Computed values

At the r2SCAN+rVV10 level, La-doped monoclinic HfO<sub>2</sub> (P21/c) with La on 6.25% of cation sites and charge-compensating vacancies on 1.56% of O sites (+2% biaxial strain relative to the polar phase's (111) plane, lowest-energy orientation for this phase, one Hf<sub>30</sub>La<sub>2</sub>O<sub>63</sub> SQS cell) shows a crystallographic density of 10.188 g/cm³ and an effective polar phonon frequency ω<sub>eff</sub> of 325 1/cm.

At the binary-encounter-Bethe (BEB) theory on Hartree-Fock orbitals with an ωB97M-V threshold level, gaseous GeMe(OH)2 (name: dihydroxo(methyl)germanium) (remark: not checked against measurements) shows an electron-impact total ionization cross section (TICS) at 70 eV of 9.33 Å², an electron-impact total ionization cross section (TICS) at 100 eV of 9.26 Å², an electron-impact total ionization cross section (TICS) at 200 eV of 7.56 Å², an electron-impact total ionization cross section (TICS) at 500 eV of 4.53 Å² and an electron-impact total ionization cross section (TICS) at 1000 eV of 2.77 Å².

At the optB86b-vdW on r2SCAN geometries level, dissolved Mn in HfN in Fm-3m (rich limits set by the pure elements or spontaneous vacancies, ignoring other compounds) (remark: the same calculation in r2SCAN missed its lab check) shows a Q (V_Hf mechanism, equilibrium, Hf-rich, from the most stable site) of 5.03 eV, an activation energy for N-vacancy-mediated diffusion at equilibrium under Hf-rich conditions, referenced to the most stable site of 3.73 eV, an activation energy for Hf-vacancy-mediated diffusion at equilibrium under N-rich conditions, referenced to the most stable site of 3.37 eV and a Q (V_N mechanism, equilibrium, N-rich, from the most stable site) of 8.71 eV.

According to RPBE//rev-vdW-DF2, O<sub>3</sub>* → O<sub>2</sub>* + O* on Ir(111) precovered with 5.8 O/nm² (slab cell with a surface area of 1.03 nm²) (remark: an adsorbed state may be short-lived; it may split as it lands; no saddle was found on the path) has an activation energy along the proposed path, from the adsorbed reactant of 0.00 eV.

At the r2SCAN+rVV10//rev-vdW-DF2 level, B2 ScAl in Pm-3m (remark: counts from a magnetic state of an element, which rev-vdW-DF2 finds nonmagnetic) shows an enthalpy of formation of -0.49 eV per atom.

According to DFT-HSE06, a peroxo defect of charge +2 arising from hole self-trapping in noncrystalline In-Ga oxide (In:Ga molar ratio 3:1) (on atoms within a few angstroms of one oxygen site at the valence band top, originally bonded to indium atoms at 2.02, 2.05 and 2.10 Å) (remark: a learned potential made the glass; not checked against measurements, and a related check on crystals missed; one site in one model) has a (2+/0) charge transition level below the CBM of 1.36 eV and a (2+/0) charge transition level above the VBM of 1.00 eV.

At the PBE0-D3(BJ)//ωB97X-D3(BJ) level, the gas-phase dissociative electron attachment e⁻ + NbF4(NHMe) → NbF3(NHMe) + F⁻ (remark: not checked against measurements) shows a thermodynamic threshold energy at 0 K of 2.02 eV.

At the PBE0-D3(BJ) level, the gas-phase reaction ZnH(NEtMe) → ZnH + NEtMe (remark: not checked against measurements) shows a ΔH<sub>diss</sub>(298 K) of the bond of 279.1 kJ/mol and a reaction entropy change at 298 K, 1 bar of 162 J/(mol K).

At the B2GP-PLYP-D3(BJ)//ωB97X-D3(BJ) level, gaseous Co(CO)3 (name: tricarbonylcobalt) (remark: this method's mean absolute error is over its lab check's limit; spin-contaminated) shows an adiabatic ionisation potential (AIP) of 6.99 eV.

At the transition-state theory on optB88-vdW//r2SCAN+rVV10 level, the reaction O-H* + RuCpEt(CO)2 → O-Ru(C5H5)(CO)2* + C2H6 (RuCpEt(CO)2 = dicarbonyl(cyclopentadienyl)(ethyl)ruthenium) on TiN(111) covered by a complete O layer continuing the N sublattice, with H on one third of the O atoms (0.93 nm² surface unit cell, gas-phase pressure of 10 Pa) (remark: r2SCAN+rVV10 missed its lab check on sticking probabilities; a structure isn't fully relaxed; with estimated vibrations) shows a log10 of the site-normalized net reaction rate in s⁻¹ at 150 °C, with competing channels neglected of -20.0, a log10 of the site-normalized net reaction rate in s⁻¹ at 250 °C, with competing channels neglected of -16.7, a log10 of the site-normalized net reaction rate in s⁻¹ at 350 °C, with competing channels neglected of -14.4 and a log10 of the site-normalized net reaction rate in s⁻¹ at 450 °C, with competing channels neglected of -12.7.

According to DFT-r2SCAN, a Ga atom (bonded to 5 O; to 4 O without the defect; 3.62 Å from the defect) at an O vacancy (charge +2; the missing O was bonded to 3 Ga; nearest metals Ga at 2.5 Å, Ga at 2.6 Å, Ga at 2.8 Å, Zn at 3.5 Å and Ga at 3.6 Å) in amorphous In-Ga-Zn oxide (In:Ga:Zn = 1:2:1) (remark: such values missed their lab check; a learned potential made the glass; includes a lasting rearrangement of the glass) has a quadrupole interaction constant C_Q of the ⁷¹Ga nucleus of -14.9 MHz and an electric field gradient asymmetry parameter of 0.41.

At the r2SCAN with HSE06 band edges level, Ge-site Sb (Sb<sub>Ge</sub>) in zinc-blende GeSi (at the chemical-potential limit giving the lowest formation energy, Δμ(Sb) = 0 eV, Δμ(Ge) = 0 eV (elemental references)) (remark: not checked against measurements) shows a formation energy at the VBM for charge state +1 of 0.28 eV and a ΔH<sub>f</sub> (E<sub>F</sub> = E<sub>VBM</sub> + E<sub>g</sub>/2) of 0.82 eV.